Simulation summary

Task: estimate the rigid-ion Morse (force field) result for rutile SnO₂ in No. 136 (uniaxially strained by +1% along [001]).
Answer: lowest optical phonon at the zone centre (negative if imaginary) 171.5 cm⁻¹

Task: estimate the DFT (PBEsol) result for KLaTi2O6 in P4/mmm.
Answer: lowest optical phonon at the zone centre (negative if imaginary) 20.97 cm⁻¹, mean electronic relative permittivity 6.431, long-wavelength refractive index (mean over directions) 2.536 and birefringence (extraordinary less ordinary index) 0.006

Q: What does MACE-MPA-0 (machine-learned potential) give for Sc₂YLaO₆ in No. 156?
A: The lowest optical phonon at the zone centre (negative if imaginary) is 76.07 cm⁻¹.

Q: What does DFT (PBE) give for a nanosheet of WNbS₄ (+3% in-plane biaxial strain)?
A: The lowest optical phonon at the zone centre (negative if imaginary) is 122.5 cm⁻¹.

Task: estimate the DFT (PBE) result for a sheet of WReO6 (+1.2% biaxial strain in its plane).
Answer: lowest optical phonon at the zone centre (negative if imaginary) 47.36 cm⁻¹

Task: estimate the DFT (PBEsol) result for ordered InSb₀.₅As₀.₅ in No. 115.
Answer: lowest optical phonon at the zone centre (negative if imaginary) 41.23 cm⁻¹

Task: estimate the SevenNet-0+D3(BJ) (machine-learned potential) result for AlYO₃ in No. 167.
Answer: lowest optical phonon at the zone centre (negative if imaginary) -49.89 cm⁻¹

Task: estimate the DFT (PBEsol) result for ordered Sc₀.₇₅In₀.₂₅N in No. 139.
Answer: lowest optical phonon at the zone centre (negative if imaginary) 169.6 cm⁻¹

Q: What does PBEsol+D3(BJ) give for B3 ZnO ((111) in-plane biaxial strain of +2%)?
A: The lowest optical phonon at the zone centre (negative if imaginary) is 407.7 cm⁻¹.

Q: What does DFT (r2SCAN) give for Li₂CuSb in No. 225 (remark: doubtful)?
A: The lowest optical phonon at the zone centre (negative if imaginary) is 42.25 cm⁻¹.

Q: What does MACE-MPA-0 (machine-learned potential) give for ordered Sc₀.₅In₀.₅N in No. 166 (+2% (0001) biaxial strain, out-of-plane dimension fixed)?
A: The lowest optical phonon at the zone centre (negative if imaginary) is 82.53 cm⁻¹.

Task: estimate the DFT (PBEsol) result for GaIn₂Sb₃ in No. 156.
Answer: lowest optical phonon at the zone centre (negative if imaginary) 30.22 cm⁻¹

Task: estimate the PET-OMat-S (machine-learned potential) result for CuPt₅Mn₆ in No. 47.
Answer: lowest optical phonon at the zone centre (negative if imaginary) 47.58 cm⁻¹

Q: What does MACE-MPA-0 (machine-learned potential) give for ordered CaZr₀.₅Hf₀.₅O₃ in No. 160?
A: The lowest optical phonon at the zone centre (negative if imaginary) is -199.5 cm⁻¹.

Q: What does GFN1-xTB (tight binding) give for Sn3Si5 in P3m1?
A: The lowest optical phonon at the zone centre (negative if imaginary) is 31.15 cm⁻¹.

Q: What does DFT (PBEsol) give for ordered Mg₀.₅Zn₀.₅O in No. 160 (+2.4% (0001) biaxial strain, out-of-plane dimension fixed)?
A: The lowest optical phonon at the zone centre (negative if imaginary) is 123.3 cm⁻¹, the mean electronic relative permittivity is 4.010, the long-wavelength refractive index (mean over directions) is 2.002 and the birefringence (extraordinary less ordinary index) is -0.055.